DFT results

r2SCAN predicts that substitutional P on the Al site at the Σ3 (111)[1-10] symmetric tilt grain boundary of CsCl-type RhAl (substituting on the most open Al site, one solute atom per 0.61 nm²) (remark: not checked against measurements) has a segregation energy from a substitutional site in bulk RhAl (negative if bound) of -1.44 eV.